{"compound": "LiCaBN2", "space_group": "I-4m2", "method": "GGA-PBEsol", "theoretical band gap [eV]": 2.42}